[PET-OMAD-S (machine-learned potential)] orthorhombic Ta-Ti-Co compound TaTiCo (space group Ima2): highest zone-center phonon frequency of the computed cell = 272.3 cm^-1, energy of mixing ΔE_mix (reference states: Ta2Co and Ti2Co, both in space group I4/mcm) = 16.91 meV per atom
[MACE-MPA-0 (machine-learned potential)] cubic Ti-Au compound TiAu3 (space group Pm-3m): shear modulus (VRH average) = 22.15 GPa, Young's modulus (Voigt–Reuss–Hill average) = 62.95 GPa, elastic stiffness constant C11 = 149.8 GPa, elastic stiffness constant C12 = 124.3 GPa, elastic stiffness constant C44 = 32.03 GPa, νH = 0.421
[PBEsol] chalcopyrite zinc silicon phosphide, P = 2.5 GPa: lowest zone-centre optic mode frequency (negative when imaginary) = 96.95 cm^-1
[MACE-MPA-0 (machine-learned potential)] orthorhombic YRu2Si2 (yttrium ruthenium silicide) (space group Fmmm): highest zone-center phonon frequency of the computed cell = 373.9 cm^-1